Simulation summary

tetragonal TiSiC$_{2}$ (P$\bar{4}$m2); MACE-MPA-0 (machine-learned potential); G$_{Hill}$: 60.34 GPa; Young's modulus (Voigt–Reuss–Hill average): 161.7 GPa; C11: 293.9 GPa; C12: 62.42 GPa; C13: 140.4 GPa; C33: 245.3 GPa